DFT results

crystal; symmetry; case; theory; remark; result
a-InZnO (In:Zn = 1:1); -; In atom (bonded to 6 O at 2.08 to 2.45 Å), defect-free, quenched sample 5; r2SCAN; "such values missed their lab check, which had only other elements; a learned potential made the glass"; "¹¹⁵In quadrupolar coupling constant C_Q 156 MHz; asymmetry η_Q of the quadrupole coupling tensor 0.56"
reaction Ir(CH2CHCHCH2)(Cp)* → Ir(cyclo[CCHCHCHCH])(CH2CHCHCH2)* + H* on Ir(211) precovered with 7.7 CO per nm²; -; 1.82 nm² cell; RPBE//rev-vdW-DF2; -; "apparent activation barrier, referenced to the gas-phase reactant 1.86 eV; change in transition-state energy from the clean surface, with both energies relative to the gas 3.35 eV"
aqueous conversion of [Zr(C5H8NO2)(OH)3(H2O)] (distorted octahedral, singlet, ligand bound by 1 amine N and 1 carboxyl O) to [Zr(C5H8NO2)(OH)3(H2O)2] (pentagonal bipyramidal, singlet, ligand bound by 1 amine N and 1 carboxyl O); -; "balanced by liquid water; ligand, in any protonation state: L-prolinate"; r2SCAN-D4/SMD//B3LYP-D4 with no outer waters; not checked against measurements; standard Gibbs energy change (ΔG°, 25 °C) 25.4 kJ/mol
monoclinic hafnium oxide; P21/c; Si_Hf-Si_Hf pair, charge +1, spin 1/2, about C1 symmetry, nucleus: O with 3 Hf at 2.07 to 2.17 Å and 1 O at 2.13 Å, 2.13 Å from the atom with the most spin; HSE06; -; N_p↑ − N_p↓ in the atom's PAW sphere 0.382 electrons